Simulation summary

the reaction Al(N(CH3)2)3Cl* → Al(N(CH3)2)2Cl* + N(CH3)2* on Al/Cu-terminated θ-CuAl2(101) was studied in rev-vdW-DF2 (remark: the surface itself rearranges; the barrier may be too low, as DFT didn't follow the whole path), where its d<sub>TS</sub>(Al-N), breaking bond equals 2.84 Å, its abs(ν<sub>imag</sub>) at the TS, rigid slab equals 66 cm-1, its net atomic Bader charges summed over the adsorbate in the transition state equals -1.18 e and its zero-point energy correction to the forward activation energy equals -0.04 eV.
Within rev-vdW-DF2, the reaction AlH3(N(CH3)3)* → AlH3* + N(CH3)3* on Al/Sc-terminated Al3Sc(111) precovered with 2.5 acac per nm² (2.03 nm² cell, acac: acetylacetonate) (remark: the barrier may be too high, as the path starts above the reactants' lowest state) is found to have a d<sub>TS</sub>(Al-N), breaking bond of 2.78 Å, an abs(ν<sub>imag</sub>) at the TS, rigid slab of 50 cm-1, a net atomic Bader charges summed over the adsorbate in the transition state of -1.02 e and a zero-point energy correction to the forward activation energy of -0.04 eV.